| compound | method | remark | ΔG_rxn at 298 K and 1 bar [kJ mol⁻¹] | ΔG_rxn at 500 K and 1 bar [kJ mol⁻¹] |
|---|---|---|---|---|
| gas-phase reaction Ti(OMe)4(NHMe2) → Ti(OMe)4 + HNMe2 | ωB97M-V//PBE0-D3(BJ) | not checked against measurements | 6 | -30 |